DFT results

Experimentally, bulk YCuOSe (P4/nmm) has an optical gap of 2.58 eV (polycrystal, bulk). Within DFT-HSE06, the YCuOSe (100) surface (P4/nmm, #129) (film thickness 5.8 Å) is found to have a calculated band gap of 1.2 eV.

Within DFT-HSE06, the (110) surface of Mg4MnPd5 (P4/mmm) (6.4 Å film) (remark: not the ground state) is found to have a calculated band gap of 0.0 eV.

A (100) slab of CeSiO$_4$ (cerium(IV) silicate) (I4$_1$/amd, #141) (film thickness 10.5 Å) was studied in DFT-HSE06, where its calculated band gap equals 3.1 eV.

Within HLE16, the Ra$_2$TeF$_2$ (100) surface (I4/mmm, #139) (film thickness 6.6 Å) is found to have a calculated band gap of 0.0 eV.

The (010) surface of Cd2HgZn2S5 (Cm) (7.9 Å film) was studied in DFT-HSE06, where its calculated band gap equals 2.6 eV.

The (110) surface of ScPdIn2 (C2/m) (6.7 Å film) was studied in HSE12, where its calculated band gap equals 0.0 eV.

Within r2SCAN+D3(BJ), an isolated sheet of Hf$_2$ZrTiSe$_8$ (P2, #3) (1L) is found to have a calculated band gap of 0.5 eV.

Within DFT-PBEsol, the (010) surface of Ti6VRh5 (Cmmm) (12.9 Å film) is found to have a calculated band gap of 0.0 eV.

Within DFT-HSE06, TaNb$_2$C$_3$ (P4/nmm, #129) is found to have a calculated band gap of 0.0 eV.

Within DFT-r2SCAN, the BaY$_4$In$_5$ (110) surface (P4/mmm, #123) (film thickness 5.3 Å) is found to have a calculated band gap of 0.0 eV.

KAg$_2$VO$_4$ (I$\bar{4}$2m, #121) was studied in optB88-vdW, where its calculated band gap equals 1.4 eV.

Within DD-RSH-CAM, NaMg$_2$AlS$_4$ (I$\bar{4}$2m, #121) is found to have a calculated band gap of 5.3 eV.

A film, in (001) orientation, of BaCuSe$_2$ (≈9-Å-thick layer, indices in the ordered crystal's lattice basis) was studied in rev-vdW-DF2, where its calculated band gap equals 0.0 eV.

Within DFT-PBEsol, the (010) surface of SnGe3Se3Te (Cm) (8.1 Å film) is found to have a calculated band gap of 0.6 eV.

Within DFT-PBEsol, the Y$_3$Pt$_2$AgIn$_3$ (10$\bar{1}$0) surface (P$\bar{6}$2m, #189) (film thickness 13.3 Å) is found to have a calculated band gap of 0.0 eV.

The (10-11) surface of W6Fe7 (R-3m) (8.0 Å film) was studied in DFT-r2SCAN, where its calculated band gap equals 0.0 eV.

the In$_2$Al$_3$P$_3$Sb$_2$ (11$\bar{2}$0) surface (R3m, #160) (film thickness 6.2 Å) was studied in HISS, where its calculated band gap equals 0.9 eV.

The (11-20) surface of ScO (R-3m) (4.9 Å film) was studied in N12, where its calculated band gap equals 0.0 eV.

An isolated sheet of InSbGeTe$_4$ (R3m, #160) (2 ML) was studied in HSEsol, where its calculated band gap equals 0.3 eV.

Within PBEsol+DMFT, the Mn$_3$Fe$_2$Co$_2$ (11$\bar{2}$0) surface (R$\bar{3}$m, #166) (film thickness 4.8 Å) is found to have a calculated band gap of 0.0 eV.

Within HSEsol, the Sr$_2$PtIn$_6$ (10$\bar{1}$0) surface (P$\bar{3}$m1, #164) (film thickness 5.7 Å) is found to have a calculated band gap of 0.0 eV.

Cu$_2$SiSe$_4$ (I$\bar{4}$2m, #121) was studied in PBEsol+DMFT, where its calculated band gap equals 0.0 eV.

the TlNiGaF$_6$ (11$\bar{2}$0) surface (P312, #149) (film thickness 10.4 Å) was studied in DFT-PBEsol, where its calculated band gap equals 1.0 eV.

Within PBEsol+DMFT, Co3Ag (Pmmn) is found to have a calculated band gap of 0.0 eV.

Ca$_2$Mg$_2$SiGe (Imma, #74) was studied in DFT-r2SCAN, where its calculated band gap equals 0.3 eV.

FeCo$_2$B (Pnma, #62) was studied in HISS, where its calculated band gap equals 0.0 eV.

Within r2SCAN+D3(BJ)-ATM, the Sc$_2$InN (001) surface (Cmcm, #63) (film thickness 6.7 Å) is found to have a calculated band gap of 0.0 eV.

As measured, ZrO2 (phase not stated) has a band gap of 5.8 eV (gate oxide). A (010) slab of ZrO$_2$ (zirconia) (C2/m, #12) (film thickness 7.4 Å) was studied in DFT-HSE06, where its calculated band gap equals 5.1 eV.

Within DFT-HSE06, an ordered Cs0.5Rb0.5SbS2(100) slab (C2) (11.8 Å thin film) is found to have a calculated band gap of 2.5 eV.

Within DFT-HSE06, the Al$_3$P$_2$Sb (100) surface (Imm2, #44) (film thickness 12.1 Å) is found to have a calculated band gap of 1.7 eV.

Within HSE06+D3, an isolated sheet of InGaSeTe (P6$_3$mc, #186) (2 ML) is found to have a calculated band gap of 1.8 eV.

The (11-20) surface of Mg4ZnSe5 (R3m) (4.1 Å film) was studied in HLE17, where its calculated band gap equals 3.5 eV.